DFT results

We ran LDA on Zr₂ZnAl₃ (#194) and found that its D_calc is 5.50 g/cm^3, its decomposition energy ΔE_d (compound minus competing phases) is 16 meV/atom and its density of states at the Fermi level is 0.53 per eV per atom.

We ran strained cells' levels (r²SCAN, without spin-orbit coupling) on Hg₂GeSe₄ (#82) and found that its deformation potential Ξ of the conduction band is 2.9 eV.

We ran Boltzmann equation in r²SCAN on Tb₂Hf₂O₅Se₂ (#139) and found that its r2SCAN BTE coherent share of κ_lat at 300 K is 5.20 %, its lattice thermal conductivity anisotropy ratio κ_max/κ_min at 300 K (BTE, r2SCAN) is 2.45, its lattice thermal conductivity along the least conductive direction at 300 K (r2SCAN) is 2.73 W m⁻¹ K⁻¹, its average phonon linewidth-to-frequency ratio at 300 K from the Boltzmann transport equation with r2SCAN is 2.86 % and its lattice thermal conductivity (κ_xx + κ_yy + κ_zz)/3 at 300 K (r2SCAN, BTE) is 5.38 W m⁻¹ K⁻¹.

We ran PBEsol on Ti₃Si (#86) and found that its atomic volume is 15.8 Å3/atom.

When Na₃TeF (#221) is calculated with HSE06, the theoretical minimum direct band gap is 3.43 eV, the theoretical E_g (with SOC) is 3.09 eV, the D_calc is 3.48 g/cm^3 and the decomposition energy ΔE_d (compound minus competing phases) is 8 meV/atom.

We ran r²SCAN+D4 on Nb₂Te (#129) and found that its interlayer sliding barrier is 4.97 meV/Å² and its barrier height for layer gliding (at the higher-barrier gap where there are two) is 4.97 meV/Å².

We ran r2SCAN on Sr₃CdO₄ (#221) and found that its net magnetic moment μ is 0.00 μ_B/atom.

When Tb2Ni2In (Cmmm) is calculated with r2SCAN, the bulk modulus B is 85 GPa.

We ran r2SCAN on Zr₉Cr₄Fe (#194) and found that its ΔE_f is 0.06 eV per atom.

When Fe₂O(BO₃) warwickite (#14) is calculated with r²SCAN+U+rVV10, the G is 57 GPa and the modulus of elasticity is 153 GPa.

We ran r²SCAN+D4 on LaWN₃ (#160) and found that its ΔE_f is -1.27 eV per atom.

We ran r2SCAN on the (011) face of beta-HgCrO₄ (treated as non-magnetic) and found that its E_surf is 0.29 J/m2.

When Ti5GaSb3 (P63/mcm) is calculated with the Boltzmann equation for a metal (r²SCAN, scaled by Ziman's formula, with PBEsol's spin-orbit correction), the r2SCAN Ziman electron-phonon resistivity at 77 K, SOC-corrected where applicable is 10.40 uOhm cm.

We ran r2SCAN on Mn₇Fe (#229) and found that its bulk modulus B is 92 GPa.

When Pt₅Ge (#12) is calculated with G0W0 from r²SCAN, the G0W0 quasiparticle lifetime of electrons 2 eV above the Fermi level is 7.3 fs, the G0W0 electron inelastic scattering length at 2 eV is 4.9 nm, the G0W0 electron inelastic scattering length at 5 eV is 1.6 nm, the hot-hole lifetime at 2 eV (G0W0) is 3.3 fs and the hole λ_inel (2 eV, G₀W₀) is 0.6 nm.

When the (010) face of Mg₃ZnS₄ (#31) is calculated with r2SCAN, the ionisation energy is 6.63 eV.